Computed values

tetradymite-type Sb2SeTe2 in R-3m, +0.8% biaxial strain in the (0001) plane by PBE+D3(BJ) => (0001) out-of-plane strain -0.784 %
trigonal sodium selenite (Na₂SeO₃) in P321, biaxial ε∥ = +1.5%, (0001) plane by DFT-PBEsol => (0001) out-of-plane strain -0.804 %
trigonal ZrSnSe₄ in P3̄m1, biaxial ε∥ = -2%, (0001) plane by r2SCAN+D3(BJ) => (0001) out-of-plane strain 1.147 %
trigonal Au₅Pd₃Sn₈ in P3̄m1, biaxial ε∥ = +0.75%, (0001) plane by DFT-r2SCAN => (0001) out-of-plane strain -0.723 %
trigonal CdZnS₂ in P3m1, biaxial ε∥ = -4.5%, (0001) plane by DFT-PBE => (0001) out-of-plane strain 3.156 %
3R-cuprous aluminate, biaxial ε∥ = +1.6%, (0001) plane by DFT-PBEsol => (0001) out-of-plane strain -0.523 %
hexagonal TaMo₃S₈ in P6̄m2, biaxial ε∥ = +1.5%, (0001) plane by PBE+D3(BJ) => (0001) out-of-plane strain -0.413 %
BiSbTe2 in P3m1, -1.2% biaxial strain in the (0001) plane by PBE+D3(BJ) => (0001) out-of-plane strain 1.302 %